| Crystal | Case | Functional | Remark | Length of the shortest hafnium–oxygen bond [Å] | max. Hf-O bond distance [Å] | Substrate–adsorbate bond distance d(Hf–O) [Å] |
|---|---|---|---|---|---|---|
| bare monoclinic HfO2(-111) | surface Hf atom (bonded to 6 O, and to O of the adsorbate; 1.3 Å below the adsorbate-free surface's top heavy atom) beside intact adsorbed CF3COOH, coverage 0.76 per nm² | r²SCAN+rVV10 | at best metastable, as a reacted form is lower; a bond of the surface opens | 2.02 | 2.19 | 2.24 |